Simulation summary

Task: estimate the r²SCANh result for trigonal TiBeN2 (space group P3m1).
Answer: theoretical band gap 2.2 eV

Measurements on CuI (F-43m) find a band gap of 2.95 eV (298 K).
Q: What does HSE06 give for CuI (space group C2/m)?
A: The theoretical band gap is 0.5 eV.

Experiment gives InBiBa2Se5 (Cmc21) a band gap of 1.4 eV.
Task: estimate the HSE06 result for orthorhombic InBiBa2Se5 (space group Cmc2_1).
Answer: theoretical band gap 1.8 eV

Q: What does PBE give for PdGeF6 (space group R-3)?
A: The theoretical band gap is 1.4 eV.

Q: What does r2SCAN give for cubic TlOsSc2 (space group Fm-3m)?
A: The theoretical band gap is 0.0 eV.

Task: estimate the HSE06+D3 result for orthorhombic BiLaS3 (space group Cmcm).
Answer: theoretical band gap 1.7 eV

Q: What does DD-r²SCANH with spin-orbit coupling give for PbPtF6 (space group R-3m)?
A: The theoretical band gap is 5.4 eV.

Q: What does HSE06 give for monoclinic LaBr2Cl (space group P2_1/m)?
A: The theoretical band gap is 4.8 eV.

Q: What does r²SCAN+rVV10 give for trigonal CoZnS2 (space group P3m1)?
A: The theoretical band gap is 1.1 eV.

Task: estimate the r2SCAN result for cubic PdKF3 (space group Fd-3m).
Answer: theoretical band gap 1.9 eV

Q: What does HSE06 give for tetragonal LaNaS4 (space group P4/nbm)?
A: The theoretical band gap is 2.2 eV.

Task: estimate the HSE06 result for tetragonal FeRbO2 (space group I-42d).
Answer: theoretical band gap 4.7 eV